Computed values

compound & space group & case & theory & remark & result & measured \\
\hline
Sc2O3 & P-3m1 & (0001) surface, 11.1 Å film & HSE06 & - & calculated minimum direct band gap 5.686 eV & bulk Sc2O3 (Ia-3): band gap = 5.9 eV (single crystal) \\
pyrite-type MgTe$_2$ & - & - & GLLB-SC & - & hole effective mass m$_h$* harmonically averaged over directions 0.622 m₀ & - \\
monoclinic Bi$_2$Sb$_2$S$_3$TeSe$_2$ & Cm & - & PBE+D3(BJ) & - & ΔH$_f$ -0.30 eV per atom & - \\
orthorhombic Cs$_3$VCr$_2$F$_{12}$ & Amm2 & - & PBE & doubtful: it includes the strain energy of another functional's geometry & ΔH$_f$ -3.05 eV per atom & - \\
trigonal Cd$_3$S$_2$Se & P31m & neutral selenium vacancy defect, 36-atom cell, chemical potentials of the pure elements & LAK & doubtful: it includes the strain energy of another functional's geometry & defect formation energy 2.23 eV & - \\
rhombohedral ordered GaP$_{0.5}$As$_{0.5}$ & R3m & sulfur on the arsenic site (site 2 of 2), 1-in-8 replacement & SevenNet-0 (machine-learned potential) & - & substitution energy E$_{sub}$ -0.43 eV & - \\
spinel Fe$_2$GeO$_4$ & - & - & PBE & doubtful: it includes the strain energy of another functional's geometry & ΔH$_f$ -1.24 eV per atom & - \\
monoclinic ZnWO$_4$ & P2/c & (010) slab, thickness t = 17.5 Å & PBE & - & average nearest-neighbor distance ⟨d$_{NN}$⟩ 1.882 angstrom; film thickness (nucleus to nucleus) 16.06 angstrom; shortest nearest-neighbor distance 1.801 angstrom & - \\
2H-LiNbS$_2$ & P6$_3$/mmc & (10-10) slab, thickness t = 5.8 Å & HSE06@PBE & doubtful: the step to a band edge, which was taken from another method's bands, may not hold here & calculated bandgap energy 0.60 eV & - \\
orthorhombic ordered NiGe$_{0.5}$Si$_{0.5}$ & Pmc2$_1$ & - & PET-OMat-S (machine-learned potential) & without LO-TO splitting & highest phonon wavenumber at q = 0 (without LO–TO splitting) 362 1/cm & - \\
rhombohedral InBP$_2$ & R3m & (11-20) slab, thickness t = 3.7 Å & PBE & - & surface energy 0.09 J/m2 & - \\
Cu2CdO4 & I41/amd & neutral Cd vacancy, 28-atom cell & LDA & - & total magnetic moment per cell 1.999 μ_B; maximum spin magnetic moment on a single atom 0.248 μ_B & - \\
SiSn & P3m1 & neutral Sn vacancy (next to 4 Sn), 24-atom cell, Si-rich & LDA & - & defect formation energy 1.00 eV & - \\
YMgBiSb & P4/nmm & neutral Sb vacancy, 32-atom cell, from the pure elements & PBE & - & defect formation energy 2.16 eV & - \\
cubic MgLiSn & F-43m & (110) slab, thickness t = 6.7 Å & PBEsol & - & DOS within ~0.2 eV of E$_F$ 0.642 states/eV per atom & - \\
monoclinic ZnSnO$_3$ & C2/m & gallium on the tin site, 16.7% Ga-doped & PBE & - & unit cell dimension a 11.43 angstrom; unit-cell edge length b 3.232 angstrom; cell length c 8.392 angstrom; average distance from the dopant site to its 6 nearest neighbors 2.045 angstrom; relative change in volume per atom -1.213 % & - \\
tetragonal CoNiIn$_2$ & P4/mmm & - & PBE & - & net magnetization 0.20 Bohr magnetons per atom & - \\
t-Te & - & substitutional arsenic dopant, biaxial ε$_∥$ = +1% on (0001), doping level 1/27 & PBE+D3(BJ) & - & calculated gap between the highest occupied and lowest unoccupied levels 0.000 eV & - \\
ScAlSe3 & P3m1 & sheet, 1 layer & r2SCAN+D3(BJ) & doubtful & IP 4.59 eV & - \\
tetragonal TiGeO$_4$ & I4$_1$md & - & MACE-MPA-0 (machine-learned potential) & - & ΔH$_f$ -2.46 eV per atom & - \\
antifluorite Na$_2$Te & - & (110) slab, thickness t = 10.4 Å & HSE06@PBE & - & calculated bandgap energy 2.80 eV & - \\
orthorhombic RuB$_2$ & Pmmn & (100) slab, thickness t = 5.7 Å & PBEsol & - & workfunction 5.14 eV & - \\
Si3C2Ge & C2 & (100) surface, 9.9 Å film & HSE06@PBE & - & calculated bandgap energy 1.07 eV & - \\
rock-salt LiCl & Fm-3m & (110) slab, thickness t = 7.2 Å & PBE+D3 & doubtful: it includes the strain energy of another functional's geometry & surface energy 0.53 J/m2 & - \\